Simulation summary

According to HSE06@PBE, orthorhombic Al2AsSb (#26) has a computed band gap of 1.46 eV.

According to PBEsol, monoclinic GaO3Sc (#12) (remark: doubtful) has a hole mass (harmonic mean over directions) of 1.432 m_e.